Computed values

compound, symmetry, method, result
monoclinic PtPdNi₃, C2/m, r²SCAN, μ_0M 0.57 T; degree of spin polarisation at the Fermi energy -68 %
orthorhombic NbTa₁₄Ti, Cmmm, r²SCAN, ρ × λ (worst axis) 7.58 ×10⁻¹⁶ Ω m²
In2VBr5, Fmm2, r²SCAN+U+rVV10, electron effective mass m_e* along the a direction 21 m₀; conduction-band effective mass along c 49 m₀
trigonal RuZrSrO₆, P3̄1c, r²SCAN, local magnetic moment on Ru 1.13 Bohr magnetons; local magnetic moment on O 0.06 Bohr magnetons
tetragonal RuVNb₆, I4/mmm, r²SCAN, ΔE_f -0.13 eV/atom
La4As2PTe, P2/m, r²SCAN+rVV10, width of the energy range where the principal components of Re ε differ in sign 0.00 eV; mean imaginary dielectric constant ε₂ due to interband transitions at wavelengths of 800 to 2500 nm 0.90
tetragonal Sc₂Gd₂BaO₇, P4₂/mnm, r²SCAN, ab-plane hole mass 5.5 m₀; effective mass of holes in the c direction 4.0 m₀
RhSeBr, P21/m, r²SCAN+rVV10, effective mass of electrons at an angle of 9° to the normal of the ab plane 0.26 m₀; m_e* at 9° from a 0.72 m₀; electron effective mass along [010] 0.87 m₀